Computed values

transition-state theory on PBEsol gives a single Ru adatom at the triangular-microfacet B-type step edge of Ru(0001), In-substituted at every third edge site (remark: the same calculation in r2SCAN+rVV10 missed its lab check on barriers; the adatom is metastable, as it's lower once it enters or rearranges the surface; functionals disagree on its spin; the added element's arrangement is assumed) an interlayer mass-transport rate per path, hopping mechanism, downward, at 25 °C of 0.0012 s⁻¹, an interlayer mass-transport rate per path, hopping mechanism, downward, at 100 °C of 1.5 s⁻¹, an interlayer mass-transport rate per path, hopping mechanism, downward, at 250 °C of 4900 s⁻¹ and an interlayer mass-transport rate per path, hopping mechanism, downward, at 400 °C of 440000 s⁻¹.
transition-state theory on r2SCAN+rVV10 with PBEsol's prefactor gives an isolated Mo adatom at a close-packed step edge of Rh(100) (remark: this method missed its lab check on barriers; the program warned about an electronic state; the slab's magnetism may be an artefact) an interlayer mass-transport rate per path, hopping mechanism, downward, at 25 °C of 4.8e-18 s⁻¹, an interlayer mass-transport rate per path, hopping mechanism, downward, at 100 °C of 4.6e-12 s⁻¹, an interlayer mass-transport rate per path, hopping mechanism, downward, at 250 °C of 3.1e-05 s⁻¹ and an interlayer mass-transport rate per path, hopping mechanism, downward, at 400 °C of 0.19 s⁻¹.
transition-state theory on PBEsol with r2SCAN+rVV10's prefactor gives an Ir self-adatom at a close-packed step on Ir(100) (remark: the same calculation in r2SCAN+rVV10 missed its lab check on barriers) an interlayer mass-transport rate per path, hopping mechanism, downward, at 25 °C of 2.4e-14 s⁻¹, an interlayer mass-transport rate per path, hopping mechanism, downward, at 100 °C of 4e-09 s⁻¹, an interlayer mass-transport rate per path, hopping mechanism, downward, at 250 °C of 0.0035 s⁻¹ and an interlayer mass-transport rate per path, hopping mechanism, downward, at 400 °C of 7.0 s⁻¹.
transition-state theory on PBEsol with r2SCAN+rVV10's prefactor predicts that a single Cu adatom at an A-type step on Cu(111) with Ta in every other edge site (remark: the same calculation in r2SCAN+rVV10 missed its lab check on barriers; the added element's arrangement is assumed) has an interlayer mass-transport rate per path, hopping mechanism, downward, at 25 °C of 1.4e+06 s⁻¹, an interlayer mass-transport rate per path, hopping mechanism, downward, at 100 °C of 2.6e+07 s⁻¹, an interlayer mass-transport rate per path, hopping mechanism, downward, at 250 °C of 7e+08 s⁻¹ and an interlayer mass-transport rate per path, hopping mechanism, downward, at 400 °C of 4.4e+09 s⁻¹.
transition-state theory on PBEsol predicts that an isolated Mo atom adsorbed at the B-type ledge of Pt(111) (triangular microfacet geometry) (remark: the same calculation in r2SCAN+rVV10 missed its lab check on barriers; the adatom is metastable, as it's lower once it enters or rearranges the surface) has an interlayer mass-transport rate per path, hopping mechanism, downward, at 25 °C of 0.00018 s⁻¹, an interlayer mass-transport rate per path, hopping mechanism, downward, at 100 °C of 0.38 s⁻¹, an interlayer mass-transport rate per path, hopping mechanism, downward, at 250 °C of 2300 s⁻¹ and an interlayer mass-transport rate per path, hopping mechanism, downward, at 400 °C of 290000 s⁻¹.
transition-state theory on r2SCAN+rVV10 gives an isolated Mo adatom at an Cu-alloyed close-packed step edge on Mo(110) (Cu in alternate edge sites) (remark: this method missed its lab check on barriers; the adatom is metastable, as it's lower once it enters or rearranges the surface; the slab's magnetism may be an artefact; the added element's arrangement is assumed) an interlayer mass-transport rate per path, hopping mechanism, downward, at 25 °C of 7.9e-17 s⁻¹, an interlayer mass-transport rate per path, hopping mechanism, downward, at 100 °C of 4.6e-11 s⁻¹, an interlayer mass-transport rate per path, hopping mechanism, downward, at 250 °C of 0.00017 s⁻¹ and an interlayer mass-transport rate per path, hopping mechanism, downward, at 400 °C of 0.77 s⁻¹.
transition-state theory on PBEsol with r2SCAN+rVV10's prefactor predicts that a lone Co adatom at a square-microfaceted A step on Al(111) (remark: the same calculation in r2SCAN+rVV10 missed its lab check on barriers; the adatom is metastable, as it's lower once it enters or rearranges the surface) has an interlayer mass-transport rate per path, hopping mechanism, downward, at 25 °C of 1.7e-08 s⁻¹, an interlayer mass-transport rate per path, hopping mechanism, downward, at 100 °C of 0.00020 s⁻¹, an interlayer mass-transport rate per path, hopping mechanism, downward, at 250 °C of 8.9 s⁻¹ and an interlayer mass-transport rate per path, hopping mechanism, downward, at 400 °C of 3300 s⁻¹.
transition-state theory on RPBE with r2SCAN+rVV10's prefactor predicts that an isolated Ru adatom at a close-packed step edge of W(110) (remark: the same calculation in r2SCAN+rVV10 missed its lab check on barriers) has an interlayer mass-transport rate per path, hopping mechanism, downward, at 25 °C of 4.6e-12 s⁻¹, an interlayer mass-transport rate per path, hopping mechanism, downward, at 100 °C of 2.7e-07 s⁻¹, an interlayer mass-transport rate per path, hopping mechanism, downward, at 250 °C of 0.071 s⁻¹ and an interlayer mass-transport rate per path, hopping mechanism, downward, at 400 °C of 73 s⁻¹.